Computed values

With GGA-PBEsol, we obtain for HfZr2Ge (P42/n) a net spin moment of 0.00 μ_B/atom. With r2SCAN meta-GGA, we obtain for Na$_{3}$Nb$_{4}$O$_{12}$Sr (Im$\bar{3}$) a net spin moment of 0.00 μ_B/atom.